At the r2SCAN level, silicon replacing carbon (site 3 of 3) in Ti5RuAlC3 (R3m) (1 in 12) shows a unit-cell edge length a of 3.072 angstrom, a lattice parameter c of 47.51 angstrom, an average distance from the impurity site to the 6 nearest atoms of 2.315 angstrom and a change in average atomic volume of 2.598 %. According to mBEEF, the (11-20) surface of MgCdSSe (P3m1) (8.3 Å film) has an electron affinity of 3.74 eV. At the r2SCAN+rVV10 level, Fe substituting for Si (site 5 of 5) in CaSi2O5 (P-1) (1 in 8) shows a total spin magnetic moment of the cell of 4 μB and a largest single-site spin moment (m_max) of 3.129 μB. At the r2SCAN level, nitrogen replacing oxygen (next to 3 Lu) in Y2LuScO6 (P-6m2) (1 in 18) shows a substitutional energy of 5.35 eV. According to PBEsol, a neutral silicon-on-molybdenum antisite in MoSi2O6 (C2/c) (36-atom cell, from the pure elements) has a formation energy E_f of -2.02 eV. At the rVV10 level, an atomically thin sheet of SbSe2 (C2/m) (2 layers) shows an ionization potential of 5.00 eV. At the r2SCAN level, a neutral Pd vacancy in WPd12 (Im-3) (26-atom cell) shows an average nearest-neighbor outward relaxation at the defect site of -0.043 angstrom and a largest displacement magnitude among host-lattice atoms of 0.138 angstrom. According to HSE06, a neutral sulfur-on-selenium antisite (site 1 of 2) in Cd4SSe2Te (Pma2) (32-atom cell) has an average nearest-neighbor outward relaxation at the defect site of -0.085 angstrom and a largest displacement magnitude among host-lattice atoms of 0.087 angstrom. According to r2SCAN+D3(BJ), a sheet of InGaS2Se (Cmc21) (2 layers) has an electron affinity of 4.52 eV. At the HSE06 level, the (10-11) surface of Sc6BiO12 (R-3) (11.9 Å film) shows a computed band gap of 0.00 eV. At the GFN1-xTB (tight binding) level, InGa3P3As (Pm) shows a shear modulus (VRH average) of 33.83 GPa, a Young's modulus E in the Hill approximation of 87.24 GPa, a ν_VRH of 0.289, an empirical Vickers hardness estimate of 5.109 GPa, a speed of sound (longitudinal, polycrystalline) of 5.110 km s⁻¹ and a polycrystalline shear wave velocity of 2.783 km s⁻¹. According to PBEsol, the (101) surface of SrMnSb2 (P4/nmm) (12.2 Å film) (remark: not the ground state) has a surface energy σ of 0.55 J/m^2. According to PBEsol, a neutral nitrogen-site vacancy in Ti3HfCN3 (Pm-3m) (32-atom cell) has an electronic DOS in a window of about ±0.4 eV centered on the Fermi energy of 0.360 states/eV per atom. According to r2SCAN, cadmium replacing tin (5-fold site) in Ca2Pt4AuSn3 (C222) (1 in 9) has a unit-cell edge length a of 5.880 angstrom, a unit-cell parameter b of 5.893 angstrom, a lattice parameter c of 12.28 angstrom, an average distance from the impurity site to the 5 nearest atoms of 2.733 angstrom and a change in average atomic volume of 0.190 %. According to HSE06, VTa4NbC6 (P3m1) has an electronic DOS in a window of about ±0.4 eV centered on the Fermi energy of 0.273 states/eV per atom. According to PBEsol, a neutral silver-on-zinc antisite in Ag2ZnCl4 (I-4) (35-atom cell, from the pure elements) has a formation energy E_f of 2.69 eV.